Calculated properties

chalcopyrite MgSiP2 [I-42d], interstitial H / DFT-r2SCAN (remark: may include the filling of a band) / single-atom hydrogen binding energy in the host -1.75 eV
Ga₂TiZn [#123], interstitial H atom / DFT-r2SCAN / single-atom hydrogen binding energy in the host -0.69 eV / excess volume of the cell with one added H atom over the pristine cell 2.6 Å3 / net spin moment change of the simulation cell after inserting one hydrogen atom 0.00 Bohr magnetons
CaSmAlSiO6 [R3], interstitial H / DFT-r2SCAN (remark: 4f moments left out) / single-atom hydrogen binding energy in the host -3.87 eV / excess volume of the cell with one added H atom over the pristine cell 4.4 Å3 / net spin moment change of the simulation cell after inserting one hydrogen atom 1 Bohr magnetons
Nb₂Si₆Ti [#21], interstitial H atom / DFT-r2SCAN / single-atom hydrogen binding energy in the host -0.56 eV / excess volume of the cell with one added H atom over the pristine cell 2.4 Å3 / net spin moment change of the simulation cell after inserting one hydrogen atom 0.00 Bohr magnetons
B₅O₁₂Tm₃ [#53], interstitial H atom / DFT-r2SCAN (remark: 4f moments left out) / single-atom hydrogen binding energy in the host -2.93 eV / excess volume of the cell with one added H atom over the pristine cell 1.7 Å3 / net spin moment change of the simulation cell after inserting one hydrogen atom 1 Bohr magnetons
IrOsVZn [#166], interstitial H atom / DFT-r2SCAN / single-atom hydrogen binding energy in the host -1.11 eV / excess volume of the cell with one added H atom over the pristine cell 3.6 Å3 / net spin moment change of the simulation cell after inserting one hydrogen atom 1.07 Bohr magnetons
B₂Cd₂Ir₅Si [#127], interstitial H atom / DFT-r2SCAN / single-atom hydrogen binding energy in the host -1.00 eV / excess volume of the cell with one added H atom over the pristine cell 3.9 Å3 / net spin moment change of the simulation cell after inserting one hydrogen atom 0.00 Bohr magnetons
rammelsbergite (As₂Ni), interstitial H atom / DFT-r2SCAN / single-atom hydrogen binding energy in the host -0.85 eV / excess volume of the cell with one added H atom over the pristine cell 6.5 Å3 / net spin moment change of the simulation cell after inserting one hydrogen atom 0.00 Bohr magnetons
C₆LuTa₅ [#12], interstitial H atom / DFT-r2SCAN / single-atom hydrogen binding energy in the host -1.69 eV / excess volume of the cell with one added H atom over the pristine cell 3.8 Å3 / net spin moment change of the simulation cell after inserting one hydrogen atom 0.00 Bohr magnetons
LiHf3N4 [Pm-3m], interstitial H / DFT-r2SCAN / single-atom hydrogen binding energy in the host -0.49 eV / excess volume of the cell with one added H atom over the pristine cell 3.4 Å3 / net spin moment change of the simulation cell after inserting one hydrogen atom 0.00 Bohr magnetons
B2 OsSi, interstitial H atom / DFT-r2SCAN / single-atom hydrogen binding energy in the host -1.98 eV / excess volume of the cell with one added H atom over the pristine cell 4.3 Å3 / net spin moment change of the simulation cell after inserting one hydrogen atom 0.00 Bohr magnetons
Hf₂₀N₄₀Zn₁₉ [#8], interstitial H atom / DFT-r2SCAN / single-atom hydrogen binding energy in the host 2.28 eV / excess volume of the cell with one added H atom over the pristine cell 0.5 Å3 / net spin moment change of the simulation cell after inserting one hydrogen atom 0.00 Bohr magnetons
CoNiB [P4/mbm], interstitial H / DFT-r2SCAN / single-atom hydrogen binding energy in the host -0.51 eV / excess volume of the cell with one added H atom over the pristine cell 2.6 Å3 / net spin moment change of the simulation cell after inserting one hydrogen atom 0.07 Bohr magnetons / net magnetic moment reduction caused by one added H atom -0.07 Bohr magnetons
Ta3VC4 [Pm-3m], interstitial H / DFT-PBEsol / single-atom hydrogen binding energy in the host -1.40 eV / excess volume of the cell with one added H atom over the pristine cell 3.6 Å3 / net spin moment change of the simulation cell after inserting one hydrogen atom 0.00 Bohr magnetons
BeLi₄O₈Pr₂Si [#111], interstitial H atom / DFT-r2SCAN (remark: 4f moments left out) / single-atom hydrogen binding energy in the host -2.40 eV / excess volume of the cell with one added H atom over the pristine cell 9.6 Å3 / net spin moment change of the simulation cell after inserting one hydrogen atom 1 Bohr magnetons
Y5Pd2Au [I4/mcm], interstitial H / DFT-r2SCAN / single-atom hydrogen binding energy in the host 1.19 eV / excess volume of the cell with one added H atom over the pristine cell 0.3 Å3 / net spin moment change of the simulation cell after inserting one hydrogen atom -1.36 Bohr magnetons
Ti4Co9Al3 [Pm-3m], interstitial H / DFT-r2SCAN / single-atom hydrogen binding energy in the host 0.03 eV / excess volume of the cell with one added H atom over the pristine cell 0.9 Å3 / net spin moment change of the simulation cell after inserting one hydrogen atom -2.08 Bohr magnetons
C₃TaWZr [#12], interstitial H atom / DFT-r2SCAN / single-atom hydrogen binding energy in the host -1.43 eV / excess volume of the cell with one added H atom over the pristine cell 6.3 Å3 / net spin moment change of the simulation cell after inserting one hydrogen atom 0.00 Bohr magnetons
Hf2GeSi3 [Pmmn], interstitial H / DFT-r2SCAN / single-atom hydrogen binding energy in the host -1.16 eV / excess volume of the cell with one added H atom over the pristine cell 3.6 Å3 / net spin moment change of the simulation cell after inserting one hydrogen atom 0.00 Bohr magnetons
Au₁₀Hf₅In₂Zn₃ [#139], interstitial H atom / DFT-r2SCAN / single-atom hydrogen binding energy in the host -0.66 eV / excess volume of the cell with one added H atom over the pristine cell 4.0 Å3 / net spin moment change of the simulation cell after inserting one hydrogen atom 0.00 Bohr magnetons
Be₂C₂Hf [#164], interstitial H atom / DFT-r2SCAN / single-atom hydrogen binding energy in the host -1.26 eV / excess volume of the cell with one added H atom over the pristine cell 2.2 Å3 / net spin moment change of the simulation cell after inserting one hydrogen atom 0.00 Bohr magnetons
CoNi₂PtSi₈ [#123], interstitial H atom / DFT-r2SCAN (remark: in a cell of 12 atoms) / single-atom hydrogen binding energy in the host -1.37 eV / excess volume of the cell with one added H atom over the pristine cell 3.8 Å3
ScAl3N4 [Cm], interstitial H / DFT-r2SCAN / single-atom hydrogen binding energy in the host -2.35 eV / excess volume of the cell with one added H atom over the pristine cell 3.3 Å3 / net spin moment change of the simulation cell after inserting one hydrogen atom 1 Bohr magnetons
ordered BeSn₀.₅Si₀.₅P₂ [#82], interstitial H atom / r²SCAN+rVV10 (remark: may include the filling of a band) / single-atom hydrogen binding energy in the host -1.74 eV